Al2InP3 in #9 by ensemble Monte Carlo (on r2SCAN's valleys corrected by HSE06) → electron drift velocity at 100 kV/cm 1.27 10⁷ cm/s
AlGaS3 in #9 by ensemble Monte Carlo (on r2SCAN's valleys corrected by HSE06) → electron drift velocity at 100 kV/cm 0.70 10⁷ cm/s
ZnCu2SiTeSe3 in #8 by ensemble Monte Carlo (on r2SCAN's valleys corrected by HSE06) → electron drift velocity at 100 kV/cm 0.83 10⁷ cm/s
Al2GeS in #122 by ensemble Monte Carlo (on r2SCAN's valleys corrected by HSE06) → electron drift velocity at 100 kV/cm 1.26 10⁷ cm/s
GaSiS3 in #162 by ensemble Monte Carlo (on r2SCAN's valleys corrected by HSE06) (remark: with couplings borrowed from higher states) → electron drift velocity at 100 kV/cm 0.44 10⁷ cm/s